Simulation summary

| Compound | Functional | Remark | Surface exchange rate per path for the adatom at 25 °C [s⁻¹] | Surface exchange rate per path for the adatom at 100 °C [s⁻¹] | Surface exchange rate per path for the adatom at 250 °C [s⁻¹] | Surface exchange rate per path for the adatom at 400 °C [s⁻¹] |
|---|---|---|---|---|---|---|
| W monomer on Cu(100) with a quarter of the first-layer atoms replaced by Ag | transition-state theory on r²SCAN+rVV10 | not checked against measurements; the search for paths was incomplete; the adatom is metastable, as it's lower once it enters or rearranges the surface; the added element's arrangement is assumed; the prefactor is assumed, and may be tenfold off | 2.6e+08 | 1.8e+09 | 1.5e+10 | 5.1e+10 |